Calculated properties

## fluorinated monoclinic HfO2(-111) surface (18.3 F/nm²), surface Hf atom (bonded to 4 F and 4 O; 2.2 Å below the adsorbate-free surface's top heavy atom) beside reacted AlMe3 (split into CH3Al (on F) and C2H6 (with no bond to the surface)), at a coverage of 0.76/nm²
PBEsol ΔSCF on r2SCAN+rVV10 geometries results
remark: its lab check passed, but had no case like this; the surface is metastable, as it has a lower form; its calibration, in a metal, may not carry over; other products may be lower; less sure, as electrons probably drifted into a level that the hole pulls down; less sure for a transition metal in a compound
BE(Hf 4f7/2) relative to E_vac of the surface prior to adsorption (single-line experimental calibration): 24.33 eV

## α-cristobalite SiO2(101) surface with 4.9 single silanol groups per nm², Hf atom (in C6H20HfN3O3Zr; bonded to 3 O, and to 2 O of the surface) of the adsorbed product of the step Hf-O-H* + Zr(NMe2)4 → Hf-O-Zr(NMe2)3* + HNMe2 (earlier: HfCl4 binds at O-H and loses Cl as HCl, then H2O replaces the grafted group's Cl with OH, releasing HCl (three times)), at a coverage of 0.61/nm²
PBEsol ΔSCF on r2SCAN+rVV10 geometries results
remark: its lab check passed, but had no case like this; its calibration, in a metal, may not carry over; the product may have lower forms; less sure, as electrons probably drifted into a level that the hole pulls down; less sure for a transition metal in a compound
BE(Hf 4f7/2) relative to E_vac of the surface prior to adsorption (single-line experimental calibration): 22.05 eV